Computed values

Ga-Zn-O in the amorphous phase (Ga:Zn at. ratio 5:1), O atom (bonded to 3 Ga; to 2 Ga and 1 Zn without the defect; 3.01 Å from the defect) at an O vacancy (charge +2; the missing O was bonded to 3 Ga; nearest metals Ga at 2.6 Å, Ga at 2.7 Å, Ga at 2.8 Å, Ga at 3.0 Å and Ga at 3.4 Å); r²SCAN (remark: not checked against measurements; a learned potential made the glass; without the cell's charged background, about 0.2 eV higher per unit of positive charge; with the core hole its sign may differ); initial-state O 1s binding-energy shift (relative to its element's mean in the defect-free film) 0.05 eV; initial-state O 1s binding-energy shift (relative to the same atom without the defect) 0.14 eV
Nb(CH3)3Cl2 + HI → Nb(CH3)3ClI + HCl protolysis transition state in the gas phase, singlet PES; ωB97X-D3(BJ); H-Cl distance (forming bond) 1.59 Å; H-Cl Mayer bond order (forming bond) 0.39
reaction WO(C2H5)Cl3* + H* → WOCl3* + C2H6* on the W(110) surface; RPBE//rev-vdW-DF2 (remark: this method puts whole depositions too far uphill); reaction energy (each species adsorbed separately) -0.91 eV
amorphous In-Ga oxide (In:Ga = 3:1), O atom (of a hydroxyl; neighbours Ga at 2.08 Å (which has 6 O), In at 2.14 Å (5 O), Ga at 2.16 Å (5 O); H at 0.992 Å; 0.99 Å from the defect) at interstitial H (charge +1; as a hydroxyl; nearest metals In at 2.6 Å, Ga at 2.6 Å, Ga at 2.7 Å, In at 2.9 Å and In at 2.9 Å), 1 eV broadening, energy scale calibrated to ZnO's measured peak; r2SCAN with a full core hole (remark: such values missed their lab check; a learned potential made the glass); onset of the O K-edge absorption (where the cross-section reaches 0.25 Mb) 533.80 eV; centroid of the O K-edge absorption (over 528 to 548 eV) 539.55 eV; peak energy of the O K-edge absorption (1st of 2 peaks) 537.4 eV; peak energy of the O K-edge absorption (2nd of 2 peaks) 540.0 eV
BAs:Mg (F-43m, [Mg] = 2.3×10²¹ cm⁻³, 6.25% of the B sublattice), non-SOC calculation, ordered array of neutral impurities, host at its undoped r2SCAN lattice constants; LAK on r2SCAN geometries (remark: not checked against measurements; the Fermi level is uncertain); Fermi level below the valence band edge 0.458 eV; Fermi level below the conduction band edge 1.889 eV
reaction Ti(N(CH3)2)2Cl2* → Ti(N(CH3)2)Cl2* + N(CH3)2* on Al-terminated Al3Ti(110) precovered with 2.9 CH3CH(CH2)CH3 per nm², slab cell with a surface area of 1.4 nm²; RPBE//rev-vdW-DF2 (remark: the layer rearranges into a higher form than its reference, and a lower one may exist; the search may have missed a lower arrangement of the layer; the reactant is unbound in this method, so this means little); activation barrier from the adsorbed reactant 0.64 eV
tetragonal perovskite lead(II) titanate, interstitial F; r2SCAN with HSE06 band edges (remark: a lower state may be missing; the guest may have taken a host atom's site; a further charge may be stable); highest stable charge 1 e
gas-phase dissociative ionization e⁻ + CoCp(CO)(CNMe) → CoCp(CO)⁺ + CNMe + 2 e⁻, CNMe: methyl isocyanide; PBE0-D3(BJ)//ωB97X-D3(BJ) (remark: not checked against measurements; the double hybrid and the other functionals disagree; a ground state's spin is unsure); thermochemical threshold energy at 0 K 8.62 eV
freestanding ZrO2 membrane with (011) faces and 8 cation layers, derived from the polar oIII polymorph (Pca2_1), polar c axis, 38 Å² surface cell with 3 H2O adsorbed per face and 1 H⁺ moved from the P+ face to the P− face; one-shot HSE06 on r2SCAN+rVV10 orbitals and geometries (remark: not checked against measurements; the bare film is only metastable; some molecules are loosely bound and turn easily; sensitive to the arrangement of H); change in ionisation energy from the bare film (from the bulk band edge, mean of both faces) 0.21 eV
β-Si3N4(0001) surface terminated with 6.0 NH2 and 6.0 NH per nm², band of the scissor of NH2 bonded to Hf and N (mixed with the scissor of NH2 bonded to Hf and Si; one mode per cell) at the reacting site after the step N-HfCl3* + N2H4 → N-HfCl2(NHNH2)* + HCl (earlier: HfCl4 binds at N-H and loses Cl as HCl), 1.5 nm² per periodic cell; GGA-PBEsol (remark: such values missed their lab check in r2SCAN+rVV10; the product may have lower forms); harmonic wavenumber 1549 cm-1
gallium monophosphide, pair made of Mg on the Ga site and a P monovacancy, charge +1, spin 1/2, about C3v symmetry, nucleus: P with 4 Ga at 2.36 Å, 5.77 Å from the atom with the most spin, mean of 6 alike; HSE (remark: this charge is never the stable one; the isotropic part lacks core polarization); isotropic ³¹P hyperfine coupling a 13.4 MHz; axial ³¹P hyperfine coupling b (A∥ = a + 2b) 1.23 MHz
oxygen vacancy in amorphous In–Sb–O (In:Sb = 5:1); r²SCAN (remark: a learned potential made the glass; probably too shallow; leaves out levels buried in the valence band; some of its traps are shallow in r2SCAN, and may ionise in a larger cell); standard deviation over sites of the filled Kohn-Sham defect level (charge 0) 0.29 eV